[DFT-r2SCAN] Ti at the Σ5 (001) twist boundary in face-centred cubic Cu, substituting on the most compressed Cu site, one solute atom per 0.64 nm² (remark: this method missed its lab check): dopant or impurity segregation energy, bulk Cu substitutional site as zero (negative if trapped) = 0.04 eV